First-principles data

GeBi4Te7 [P-3m1], [11-20] axis strained by +3.6%, remaining dimensions unchanged
functional: rev-vdW-DF2
mean nearest-neighbor separation: 3.084 Å
shortest Te nearest-neighbour distance: 3.027 Å
first-shell Te bond distance (max.): 3.315 Å

V3Al3N8 [P-6], using the Ga3V3N8 cell parameters
functional: PBEsol
mean nearest-neighbor separation: 1.791 Å
mean distance between the aluminum site and the 4 closest atoms: 1.898 Å

ε-Cu3Sn [Pmmn], -3% uniaxial strain along [001], other dimensions held
functional: PBEsol
mean nearest-neighbor separation: 2.584 Å
shortest Sn nearest-neighbour distance: 2.667 Å
first-shell Sn bond distance (max.): 2.725 Å

Ag7Cu5Sn3Sb [Pmm2], +1.12% shear strain between [001] and [010]
functional: PBE
mean nearest-neighbor separation: 2.810 Å
shortest Ag nearest-neighbour distance: 2.742 Å
first-shell Ag bond distance (max.): 3.430 Å

GaCuPt [F-43m], using the PtCuAl cell parameters
functional: PBEsol
mean nearest-neighbor separation: 2.461 Å
mean distance between the gallium site and the 4 closest atoms: 2.461 Å

AlYO3 [R32], [1-100] axis strained by +2.4%, remaining dimensions unchanged
functional: PBEsol
mean nearest-neighbor separation: 2.013 Å
shortest Al nearest-neighbour distance: 1.962 Å
first-shell Al bond distance (max.): 2.015 Å

AlInCo4Ru2 [R-3m], using the Fe2Co4InAl cell parameters
functional: PBE
mean nearest-neighbor separation: 2.454 Å
mean distance between the ruthenium site and the 14 closest atoms: 2.698 Å

PtIr3Ge2Si2 [Amm2], on the lattice of PtNi3Ge2Si2
functional: PBE
mean nearest-neighbor separation: 2.376 Å
mean radius of the first coordination shell around the iridium site: 2.591 Å